Calculated properties

| crystal | functional | remark | result | experiment |
|---|---|---|---|---|
| Cu on top of α-Ga2O3 (0001) | r2SCAN with HSE06 band edges | this method failed its lab check | electron barrier 1.65 eV; hole barrier 2.98 eV | Cu on Ga2O3 (β): Schottky barrier for electrons = 1.32 eV (film, 1.6e+18 carriers per cm³, n-type, sputtered contact on PLD epilayer, ideality factor 1.03, I-V) |
| crystalline Hf3Cd on amorphous Al2O3 with 7 O/nm² between them | r2SCAN meta-GGA | a learned potential made the glass | work function of the parted electrode 3.910 eV; unrelaxed work of separation 2.633 J/m² | - |
| CaSi on Si(110), with segregated Y | r2SCAN meta-GGA | - | interface energy 0.08 J/m² | - |
| Rh (111) bonded to KCl (110) | r2SCAN+rVV10 with HSE06 band edges | - | electron barrier 2.78 eV | - |
| Cmcm NbB (010)/Ia-3 Mg3P2 (110) | r2SCAN+rVV10 | - | shortest distance across 2.23 Å; interface dipole 0.08 eV | - |
| W (110) bonded to NbC (001) | r2SCAN+rVV10 | - | work of separation 3.96 J/m²; work of adhesion (at most twice the metal's surface energy) 3.96 J/m²; contact angle 89 degrees; spacing 1.44 Å | - |
| I-42d CuGaTe2 (110)/I-42d CdSnAs2 (110) interface | HSE06 hybrid DFT | not checked against measurements | valence offset (film less substrate) 0.21 eV; conduction offset (film less substrate) 1.23 eV | - |
| a-ZrO2 with a largely disordered Y3Ru metal gate, with 2 O/nm² at the interface | r2SCAN with HSE06 band edges | a learned potential made the glass; doubtful | hole barrier 4.376 eV | - |